First-principles data

r2SCAN+rVV10 gives ZrHSe (P-6m2, no. 187) a density of 6.69 g/cm^3, an energy relative to the most stable decomposition products of 138 meV atom⁻¹, a crystal binding energy relative to isolated atoms of 4.71 eV per atom and a D(EF) of 0.56 per eV per atom.